stannite-type Cu$_2$CdGeTe$_4$, +2% strain along [001], no Poisson relaxation by r2SCAN => mean distance to the nearest neighbour 2.631 Å, shortest distance from Cd to its first shell of neighbours 2.856 Å, longest distance from Cd to its first shell of neighbours 2.856 Å
Ga$_2$Al$_3$BAs$_6$ (space group Cm), (010) in-plane biaxial strain of -1.2% by EV93 => mean electron mass 0.23 electron masses
CsHgZnSe2 (space group Cmme) by AM05 (remark: doubtful: it includes the strain energy of another functional's geometry) => energy of formation -0.58 eV per atom
Mo3Al (space group Fm-3m) by EAM (force field) => shear modulus (Hill average) 75.12 GPa, Young's modulus (Hill average) 196.7 GPa, elastic constant C11 271.9 GPa, elastic constant C12 121.9 GPa, elastic constant C44 75.20 GPa, Poisson's ratio (Hill average) 0.309
NaTe (space group Pbam) by HSE06 => calculated smallest direct gap 0.819 eV
CSe2 (space group P42/mnm), at 1.5 GPa by MS2 (remark: doubtful) => hole mass (harmonic mean over directions) 0.659 m_e
Ir8Ge (space group I4/mmm) by LDA => density of states within about 0.2 eV of the Fermi level 1.188 states/eV per atom
NbMnAs (space group P$\bar{6}$2m) by PBEsol+SOC (remark: not the ground state; doubtful: the cell's symmetry or starting geometry may have kept it from a lower structure) => net moment 0.47 μB per atom